Calculated properties

Compound; Symmetry; Theory; Volume [Å³/atom]
LuOCl; No. 166; r2SCAN; 18.8